DFT results

## CdS3Zn2 (Imm2), biaxially strained by +1% in the (100) plane
HSE06@PBE results
calculated E_g (direct): 2.453 eV

## NbO10Ta3 (Amm2), under uniaxial strain of +1.5% in the [100] direction, other dimensions fixed
PBEsol results
strain energy: 2.759 meV per atom
σ_uniaxial (tensile > 0): 3.405 GPa

## cubic AlN (F-43m), pressurized to 3 GPa
PBE results
remark: doubtful
directional harmonic mean hole mass ⟨1/m_h*⟩⁻¹: 0.662 mₑ

## HfN (P6_3/mmc)
PBE results
heat of formation: -1.80 eV atom⁻¹
lab value: HfN (cubic, Fm-3m): formation enthalpy -88.24 kcal/mol

## LaVO2S (P4/mmm)
WC results
remark: not the ground state
density of states N(E) averaged over approximately E_F ± 0.2 eV: 0.538 states/eV per atom
spin polarization P close to the Fermi level: 49.61 %
maximum local spin moment: 1.320 μB

## Sb2SeTe2 (R3m), biaxially strained by -1.6% in the (0001) plane
PBE+D3(BJ) results
out-of-plane strain normal to (0001): 1.756 %

## BF2NaO3Zn2 (R-3c), pressurized to 5 GPa
PBEsol results
calculated band gap E_g: 3.04 eV

## NbSe2Te2W (P3m1), uniaxial strain ε = +1.2% along [1-100]
rev-vdW-DF2 results
V/N: 23.7 Å³/atom

## KCuVN2 (P-4m2), -1% biaxial strain in the (001) plane
LDA results
density of states N(E) averaged over approximately E_F ± 0.2 eV: 0.470 states/eV per atom

## GaIn3Se4 (P3m1)
PBEsol+D3(BJ) results
remark: doubtful: it includes the strain energy of another functional's geometry
heat of formation: -0.43 eV atom⁻¹

## Si2Zr (Cmcm), biaxially strained by -1% in the (001) plane
revPBE results
density of states N(E) averaged over approximately E_F ± 0.2 eV: 0.207 states/eV per atom

## AlB2N3 (Fmm2), pressurized to 3 GPa
r2SCAN+rVV10 results
remark: without LO-TO splitting
highest phonon wavenumber at q = 0 (without LO–TO splitting): 1242 cm⁻¹